Computed values

Formula; Space group; Method; Remark; Theoretical band gap [eV]
Ba3Sc4O9; R-3, No. 148; HSE; -; 5.09
KTl3UO5; P21/m, No. 11; HSE; -; 2.87
NdSBr; P21/c, No. 14; HSE; 4f levels left out; 3.49
Sr3SbBO3; P63/mmc; HSE; -; 2.93
TlGePS; Pmn21, No. 31; r2SCAN+rVV10; -; 0.78
TlCd2Cl7; R-3m, No. 166; HSE; -; 1.59
TlLuO2Cl2; P21/m, No. 11; HSE; -; 3.02
YBi2O4Br; P4/mmm, No. 123; HSE; -; 2.23
Th3C2N; P-3m1, No. 164; r²SCAN; -; 0.00
LaMgFeH7; R-3m; HSE; -; 2.70
SrMgS2; R-3m, No. 166; HSE; -; 3.60
RbNa2VO4; I-42m; HSE; -; 5.49